Compound, Symmetry, Case, Method, Remark, E_f [eV]
YZr2Ga9, "P4/mmm, #123", "neutral zirconium vacancy (V(Zr)), 24-atom cell, chemical potentials of the pure elements", BEEF-vdW, doubtful: it includes the strain energy of another functional's geometry, 1.78
ordered Ga0.5Al0.5P0.625As0.375, "Pmm2, #25", "neutral phosphorus-on-gallium antisite (P(Ga)) (site 2 of 4), 32-atom cell, chemical potentials of the pure elements", rSCAN, doubtful: it includes the strain energy of another functional's geometry, 2.85
RhPd3Ge4, "Pm, #6", "neutral rhodium vacancy (V(Rh)), 32-atom cell, chemical potentials of the pure elements", rev-vdW-DF2, doubtful: it includes the strain energy of another functional's geometry, 1.33
YGa3, "C2/m, #12", "neutral yttrium-on-gallium antisite (Y(Ga)) (10-fold site), 36-atom supercell, Y-rich conditions", PBEsol, -, 0.25